First-principles data

clean ruthenium (0001) surface, reaction HfCp(NMe2)3 → Hf(C5H5)(NMe2)2* + NMe2* (HfCp(NMe2)3 = (cyclopentadienyl)tris(dimethylamido)hafnium) at a full inhibitor layer of N,N-dimethylaniline (bound by PhNMe2 → C8H10N* + ½ H2; 1.9 per nm²), cell footprint 1.57 nm²; r2SCAN+rVV10 (remark: not checked against measurements; from a constrained structure, not a true saddle; the inhibitors move aside, over an unknown barrier); TS energy relative to separated reactants: 2.17 eV; reaction barrier from the adsorbed state: 3.03 eV; TS energy on the inhibited surface relative to that on the uninhibited surface, each at its best site: 4.65 eV
a-Si$_3$N$_4$ with an areal density of 4.3 per nm² for NH$_2$ and 4.3 per nm² for NH, reaction [C5H7O2]* + Hf(NEtMe)4 → NEtMe* + [C5H7O2]Hf(NEtMe)3 (Hf(NEtMe)4 = tetrakis(ethylmethylamido)hafnium) at a full inhibitor layer of acetylacetone (enol) (bound by Hacac + NH2* → C5H7O2* + NH3; 3.4 per nm²), less one molecule per cell,, cell footprint 1.16 nm²; optB88-vdW//r2SCAN+rVV10 (remark: not checked against measurements; from a constrained structure, not a true saddle; its edge-sharing tetrahedra may be unusually reactive; one patch of a glass that a learned potential made; the slab has a lower form); TS energy relative to separated reactants: 2.55 eV
clean tungsten (110) surface, reaction HfCp2Me2 → Hf(C5H5)2Me* + Me* (HfCp2Me2 = bis(cyclopentadienyl)dimethylhafnium) at a full inhibitor layer of 3-hexyne (bound by hexyne → C6H9* + ½ H2; 3.4 per nm²), less one molecule per cell,, cell footprint 1.48 nm²; optB88-vdW//r2SCAN+rVV10 (remark: not checked against measurements; from a constrained structure, not a true saddle); TS energy relative to separated reactants: 2.31 eV; reaction barrier from the adsorbed state: 3.25 eV; TS energy on the inhibited surface relative to that on the uninhibited surface, each at its best site: 3.87 eV
a-SiO$_2$ (4.1 OH/nm²), reaction O-H* + Ru(cymene)(chd) → O-Ru(cymene)(chd·H)* (Ru(cymene)(chd) = (1,3-cyclohexadiene)(p-cymene)ruthenium) at a full inhibitor layer of bis(dimethylamino)dimethylsilane (bound by SiMe2(NMe2)2 + H* → SiC4H12N* + C2H7N; 2.1 per nm²), cell footprint 1.45 nm²; HSE06-D3(BJ)//r2SCAN+rVV10 (remark: not checked against measurements; an unconfirmed saddle; one patch of a glass that a learned potential made; the slab has a lower form); TS energy relative to separated reactants: 0.97 eV; reaction barrier from the adsorbed state: 1.82 eV; TS energy on the inhibited surface relative to that on the uninhibited surface, each at its best site: 1.63 eV
pristine (100) surface of TiN, reaction Mo(MeCp)(CO)2(NO) → Mo(MeCp)(CO)2(NO)* (between the inhibitors; Mo(MeCp)(CO)2(NO) = dicarbonyl(methylcyclopentadienyl)(nitrosyl)molybdenum) at a full inhibitor layer of acetylacetone (enol) (bound by Hacac → C5H7O2* + ½ H2; 3.4 per nm²), less one molecule per cell,, cell footprint 1.78 nm²; r2SCAN+rVV10 (remark: not checked against measurements; the top may be a constrained point on the way into the layer); TS energy relative to separated reactants: -0.12 eV; reaction barrier from the adsorbed state: 0.47 eV
a-HfO$_2$ (6.7 OH/nm²), reaction [C4H9O3P]H* + HfI4 → [C4H9O3P]HfI3* + HI at a full inhibitor layer of butylphosphonic acid (bound by BuPO3H2 + OH* → PC4H10O3* + H2O; 3.3 per nm²), less one molecule per cell,, cell footprint 1.19 nm²; ωB97M-V//r2SCAN+rVV10 (remark: not checked against measurements; one patch of a glass that a learned potential made); TS energy relative to separated reactants: -0.89 eV; reaction barrier from the adsorbed state: 0.98 eV; adsorbed-product state energy with respect to the isolated reactants: -2.22 eV; reaction energy to the fully separated products, referenced to the separated reactants: -1.62 eV
bare Mo(110), reaction Ru(tmm)(CO)3 → Ru(tmm)(CO)3* (between the inhibitors; Ru(tmm)(CO)3 = tricarbonyl(trimethylenemethane)ruthenium) at a full inhibitor layer of ethanol (bound by EtOH → C2H5O* + ½ H2; 5.9 per nm²), 1.54 nm² cell; optB88-vdW//r2SCAN+rVV10 (remark: not checked against measurements; the inhibitors move aside, over an unknown barrier; the top may be a constrained point on the way into the layer); TS energy relative to separated reactants: 1.05 eV; reaction barrier from the adsorbed state: 1.59 eV
a-Al$_2$O$_3$ (7.2 OH/nm²), reaction O-[C3H9Si]* + MoCp2H2 → O-MoH(C5H5)2* + [C3H9Si]H (MoCp2H2 = bis(cyclopentadienyl)dihydridomolybdenum) at a full inhibitor layer of (dimethylamino)trimethylsilane (bound by SiMe3(NMe2) + H* → SiC3H9* + C2H7N; 2.7 per nm²), less one molecule per cell,, cell footprint 1.11 nm²; HSE06-D3(BJ)//r2SCAN+rVV10 (remark: not checked against measurements; from a constrained structure, not a true saddle; one patch of a glass that a learned potential made; the slab has a lower form); TS energy relative to separated reactants: 2.59 eV; reaction barrier from the adsorbed state: 3.61 eV